According to r2SCAN+rVV10, β-phase Si3N4(0001) with 6.0 OH and 6.0 NH per square nanometre and SiH3(NiPr2) adsorbed on it (coverage 0.67 × 10¹⁴ cm⁻², molecular state) (remark: the surface is metastable, as it has a lower form) has a net atoms-in-molecules (Bader) charge on the adsorbate of 0.09 e and a vacuum level shift upon adsorption of -0.88 eV.
According to r2SCAN+rVV10, MoO2Cl2(ads) on clean Cu(111) (coverage 1.14 × 10¹⁴ cm⁻², molecular state) (remark: partly dissociated, with a bond stretched by over 18%; at best metastable, as a reacted form is lower in r2SCAN+rVV10) has a net atoms-in-molecules (Bader) charge on the adsorbate of -0.84 e and a ΔΦ of 0.36 eV.
According to rev-vdW-DF2, c-[C(C(C)(CH))CHCHCCHCH] adsorbed on Ru(10-11) has a net QTAIM charge on the adsorbate of -1.45 e, a work function shift on adsorption at 1 adsorbate per 0.93 nm² of -0.80 eV and an ω_max of the adsorbate (harmonic) of 3080 cm-1.
At the rev-vdW-DF2 level, surface-bound Mo(CO)4 on (10-11)-oriented hexagonal MoSi2 with silicon termination shows a net QTAIM charge on the adsorbate of -1.31 e, a work function shift on adsorption at 1 adsorbate per 1.07 nm² of 0.13 eV and an ω_max of the adsorbate (harmonic) of 2010 cm-1.
At the rev-vdW-DF2 level, WH adsorbed on the W (110) facet shows a net QTAIM charge on the adsorbate of -0.35 e, a work function shift on adsorption at 1 adsorbate per 1.14 nm² of -0.40 eV and an ω_max of the adsorbate (harmonic) of 1366 cm-1.
According to rev-vdW-DF2, Al(Me-amd) adsorbed on Ni(111) (Me-amd: N,N'-dimethylacetamidinate) has a net QTAIM charge on the adsorbate of 1.16 e, a work function shift on adsorption at 1 adsorbate per 0.85 nm² of -1.92 eV and an ω_max of the adsorbate (harmonic) of 3053 cm-1.
According to rev-vdW-DF2, the IrCl adsorbate on the Al/Ir-terminated IrAl(110) facet has a net QTAIM charge on the adsorbate of -1.20 e, a work function shift on adsorption at 1 adsorbate per 1.02 nm² of 0.42 eV and an ω_max of the adsorbate (harmonic) of 380 cm-1.
At the r2SCAN+rVV10 level, SiMe3(NMe2) adsorbed on fluorinated monoclinic HfO2(-111), with 18.3 F per nm² (coverage 0.76 × 10¹⁴ cm⁻², molecular state) (remark: the surface is metastable, as it has a lower form; a bond of the surface opens) shows a net atoms-in-molecules (Bader) charge on the adsorbate of 0.22 e and a vacuum level shift upon adsorption of -2.15 eV.
According to r2SCAN+rVV10, SiH4 adsorbed on germanium (100)-(2×1) terminated with one H per dimer atom (coverage 0.78 × 10¹⁴ cm⁻², molecular state) has a net atoms-in-molecules (Bader) charge on the adsorbate of -0.01 e and a vacuum level shift upon adsorption of 0.00 eV.
According to rev-vdW-DF2, Al(CH2CHCH2)(N(CH3)2)* on mixed Al/Co-terminated CoAl(110) has a net QTAIM charge on the adsorbate of -0.10 e, a work function shift on adsorption at 1 adsorbate per 0.91 nm² of -1.22 eV and an ω_max of the adsorbate (harmonic) of 2979 cm-1.
At the rev-vdW-DF2 level, Al(CH3CH(CH2)CH3)2 adsorbed on Al/Ni-terminated NiAl(110) shows a net QTAIM charge on the adsorbate of 0.40 e, a work function shift on adsorption at 1 adsorbate per 0.94 nm² of -0.32 eV and an ω_max of the adsorbate (harmonic) of 2992 cm-1.
According to rev-vdW-DF2, Ti(HN(CH3)2)(N(CH3)2)CpN adsorbed on N/Ti-terminated TiN(100) (remark: some starts fell apart, so it may be short-lived) has a net QTAIM charge on the adsorbate of -0.56 e, a work function shift on adsorption at 1 adsorbate per 1.34 nm² of -0.37 eV and an ω_max of the adsorbate (harmonic) of 3157 cm-1.
At the rev-vdW-DF2 level, CO adsorbed on Al-terminated RuAl(100) precovered with 5.6 I per nm² (1.07 nm² cell) (remark: the surface itself rearranges) shows a net QTAIM charge on the adsorbate of -0.54 e, a Δφ on adsorption of 0.03 eV and an ω_max of the adsorbate (harmonic) of 1865 cm-1.
According to r2SCAN+rVV10, Si(OEt)4 adsorbed on bare bixbyite Y2O3(111) (coverage 0.52 × 10¹⁴ cm⁻², molecular state) has a net atoms-in-molecules (Bader) charge on the adsorbate of -0.06 e and a vacuum level shift upon adsorption of -0.24 eV.
According to rev-vdW-DF2, adsorbed CHCHC on β-phase Mo2N(001) with a mixed Mo–N termination has a net QTAIM charge on the adsorbate of -1.26 e, a work function shift on adsorption at 1 adsorbate per 1.08 nm² of 0.01 eV and an ω_max of the adsorbate (harmonic) of 3047 cm-1.
At the r2SCAN+rVV10 level, TiCl4(ads) on clean Co(0001) (coverage 1.19 × 10¹⁴ cm⁻², molecular state) shows a net atoms-in-molecules (Bader) charge on the adsorbate of -0.82 e, a ΔΦ of -0.20 eV and an adsorbate spin magnetic moment from Hirshfeld partitioning (absolute value) of 0.59 μB.
According to r2SCAN+rVV10, CH4 adsorption on clean P6_3mc ZnO(10-10) (coverage 0.75 × 10¹⁴ cm⁻², molecular state) has a net atoms-in-molecules (Bader) charge on the adsorbate of 0.02 e and a vacuum level shift upon adsorption of -0.22 eV.
At the rev-vdW-DF2 level, adsorbed B atom on Ir(211) shows a net QTAIM charge on the adsorbate of 0.25 e, a work function shift on adsorption at 1 adsorbate per 1.09 nm² of 0.04 eV and an ω_max of the adsorbate (harmonic) of 551 cm-1.
At the rev-vdW-DF2 level, c-CCHCHCHCH on NiSi(111) with mixed Ni/Si termination shows a net QTAIM charge on the adsorbate of -1.21 e, a work function shift on adsorption at 1 adsorbate per 1.16 nm² of -0.50 eV and an ω_max of the adsorbate (harmonic) of 3130 cm-1.
According to r2SCAN+rVV10, WCl6(ads) on clean Mo(110) (coverage 0.89 × 10¹⁴ cm⁻², molecular state) (remark: at best metastable, as a reacted form is lower in r2SCAN+rVV10) has a net atoms-in-molecules (Bader) charge on the adsorbate of -1.49 e, a ΔΦ of 0.68 eV and an adsorbate spin magnetic moment from Hirshfeld partitioning (absolute value) of 1.97 μB.
According to rev-vdW-DF2, SiClOC(CH3)(CHC(CH3)(O)) adsorbed on Co/Si-terminated CoSi(100) has a net QTAIM charge on the adsorbate of -0.71 e, a work function shift on adsorption at 1 adsorbate per 1.17 nm² of -0.47 eV and an ω_max of the adsorbate (harmonic) of 3068 cm-1.
According to rev-vdW-DF2, CoCl adsorbed on Si-terminated CoSi2(111) precovered with 8.1 Cl per nm² (1.12 nm² cell) (remark: the layer rearranges into a higher form than its reference, and a lower one may exist) has a net QTAIM charge on the adsorbate of -0.37 e, a Δφ on adsorption of -0.25 eV and an ω_max of the adsorbate (harmonic) of 406 cm-1.
At the r2SCAN+rVV10 level, SiH3(NEt2) adsorbed on hydroxylated anatase TiO2(001), with 4.7 terminal OH per nm² (coverage 0.78 × 10¹⁴ cm⁻², molecular state) (remark: the real surface's reconstruction is left out; at best metastable, as a reacted form is lower in r2SCAN+rVV10) shows a net atoms-in-molecules (Bader) charge on the adsorbate of 0.34 e and a vacuum level shift upon adsorption of -0.53 eV.
According to rev-vdW-DF2, cyclo[C(CH3)(SiH2)CHCHCHCH] adsorbed on Sc/Si-terminated ScSi(010) (axes c < a < b) (remark: the program warned about an electronic state) has a net QTAIM charge on the adsorbate of -0.92 e, a work function shift on adsorption at 1 adsorbate per 1.16 nm² of 0.23 eV and an ω_max of the adsorbate (harmonic) of 3102 cm-1.
According to r2SCAN+rVV10, MeOH adsorbed on amorphous SiO2 with 4.1 F per nm² (coverage 0.69 × 10¹⁴ cm⁻², molecular state) (remark: one small patch, and a learned potential made the glass; the surface is metastable, as it has a lower form) has a net atoms-in-molecules (Bader) charge on the adsorbate of 0.01 e and a vacuum level shift upon adsorption of 0.02 eV.
At the r2SCAN+rVV10 level, HCHO adsorbed on silicon (100)-(2×1) terminated with one H per dimer atom (coverage 0.85 × 10¹⁴ cm⁻², molecular state) (remark: at best metastable, as a reacted form is lower in r2SCAN+rVV10) shows a net atoms-in-molecules (Bader) charge on the adsorbate of -0.04 e and a vacuum level shift upon adsorption of -0.44 eV.
At the r2SCAN+rVV10 level, SiMe3(OMe) adsorbed on a free monolayer of MoS2 (coverage 0.72 × 10¹⁴ cm⁻², molecular state) shows a net atoms-in-molecules (Bader) charge on the adsorbate of -0.01 e and a vacuum level shift upon adsorption of -0.25 eV.
According to rev-vdW-DF2, SiH adsorbed on the (131) surface of C54-phase TiSi2 with mixed Si/Ti termination (lattice parameters a < b < c) has a net QTAIM charge on the adsorbate of -0.31 e, a work function shift on adsorption at 1 adsorbate per 1.11 nm² of 0.24 eV and an ω_max of the adsorbate (harmonic) of 1429 cm-1.
According to r2SCAN+rVV10, benzaldehyde adsorbed on hydroxylated α-Al2O3(0001), with 15.3 bridging OH per nm² (coverage 0.73 × 10¹⁴ cm⁻², molecular state) has a net atoms-in-molecules (Bader) charge on the adsorbate of 0.00 e and a vacuum level shift upon adsorption of 0.04 eV.
According to rev-vdW-DF2, MoF/Mo3Si(110) (Si-terminated) has a net QTAIM charge on the adsorbate of 0.10 e, a work function shift on adsorption at 1 adsorbate per 1.35 nm² of 0.42 eV and an ω_max of the adsorbate (harmonic) of 604 cm-1.
At the rev-vdW-DF2 level, CHOH on the silicon-terminated IrSi(011) surface, Miller index referred to axes b < a < c shows a net QTAIM charge on the adsorbate of -0.09 e, a work function shift on adsorption at 1 adsorbate per 1.57 nm² of -0.01 eV and an ω_max of the adsorbate (harmonic) of 3449 cm-1.
According to r2SCAN+rVV10, SiMe3(NEt2) adsorbed on bare RuO2(110) (coverage 0.85 × 10¹⁴ cm⁻², molecular state) (remark: the slab's magnetism is unchecked; the slab's magnetism is probably much exaggerated; at best metastable, as a reacted form is lower in r2SCAN+rVV10) has a net atoms-in-molecules (Bader) charge on the adsorbate of 0.29 e, a ΔΦ of -1.06 eV and an adsorbate spin magnetic moment from Hirshfeld partitioning (absolute value) of 0.00 μB.